LiSrBS3 [Pnma]
functional: the study of doping limits (r2SCAN, against HSE06's band edges)
upper limit of the Fermi level under n-type doping, measured down from the CBM: 1.29 eV
p-type Fermi-level pinning energy above the valence-band maximum: 0.80 eV
higher of the two doping limits, each measured into the gap from its band edge: 1.29 eV

Pb2TmSbO6 [C2/c]
functional: the study of doping limits (r2SCAN, against HSE06's band edges)
upper limit of the Fermi level under n-type doping, measured down from the CBM: 1.22 eV
p-type Fermi-level pinning energy above the valence-band maximum: 0.90 eV

tetragonal copper(I) tetraiodomercurate(II)
functional: the study of doping limits (r2SCAN, against HSE06's band edges)
upper limit of the Fermi level under n-type doping, measured down from the CBM: 0.87 eV
p-type Fermi-level pinning energy above the valence-band maximum: 0.28 eV

Al2BiP [I-42d]
functional: the study of doping limits (r2SCAN, against HSE06's band edges)
upper limit of the Fermi level under n-type doping, measured down from the CBM: -0.34 eV
p-type Fermi-level pinning energy above the valence-band maximum: -0.32 eV

wurtzite zinc telluride
functional: the study of doping limits (r2SCAN, against HSE06's band edges)
upper limit of the Fermi level under n-type doping, measured down from the CBM: 0.42 eV
p-type Fermi-level pinning energy above the valence-band maximum: -0.70 eV

hexagonal yttrium oxysulfide
functional: the study of doping limits (r2SCAN, against HSE06's band edges)
upper limit of the Fermi level under n-type doping, measured down from the CBM: -0.64 eV
p-type Fermi-level pinning energy above the valence-band maximum: 0.28 eV

Ruddlesden–Popper Ba3Sn2O7
functional: the study of doping limits (r2SCAN, against HSE06's band edges)
upper limit of the Fermi level under n-type doping, measured down from the CBM: -0.65 eV
p-type Fermi-level pinning energy above the valence-band maximum: 0.94 eV

SrTbF5 [P21/c]
functional: the study of doping limits (r2SCAN, against HSE06's band edges)
upper limit of the Fermi level under n-type doping, measured down from the CBM: 1.18 eV

CuIn5Se4S4 [F-43m]
functional: the study of doping limits (r2SCAN, against HSE06's band edges)
upper limit of the Fermi level under n-type doping, measured down from the CBM: -0.35 eV

Bi4SnTe7 [P-3m1]
functional: the study of doping limits (r2SCAN+rVV10, against HSE06's band edges)
upper limit of the Fermi level under n-type doping, measured down from the CBM: 0.232 eV
p-type Fermi-level pinning energy above the valence-band maximum: 0.13 eV

strontium gallium tantalate [I4/m]
functional: the study of doping limits (r2SCAN, against HSE06's band edges)
upper limit of the Fermi level under n-type doping, measured down from the CBM: 1.49 eV
p-type Fermi-level pinning energy above the valence-band maximum: 1.58 eV
lower of the two doping limits, each measured into the gap from its band edge: 1.49 eV

CuAlSeS [I212121]
functional: the study of doping limits (r2SCAN, against HSE06's band edges)
upper limit of the Fermi level under n-type doping, measured down from the CBM: 1.22 eV
p-type Fermi-level pinning energy above the valence-band maximum: -0.14 eV
lower of the two doping limits, each measured into the gap from its band edge: -0.14 eV